Calculated properties

We ran PBE on Hf2ZrTiN4 in No. 10 and found that its shortest distance from N to its first shell of neighbours is 2.221 Å and its longest distance from N to its first shell of neighbours is 2.275 Å.
We ran HSE06 on cubic diamond (C) and found that its computed smallest direct gap is 7.073 eV. As measured, it has a smallest direct gap of 7.5 eV (diamond, approximate).
We ran PBE on Hg4ZnS5 in No. 160 ((10-10)-plane biaxial strain: -1.6%) and found that its computed band gap is 0.00 eV.
When Mg2Cd2SSeTe2 in Pmm2 is calculated with r²SCAN, the longest distance from Mg to its first shell of neighbours is 2.774 Å.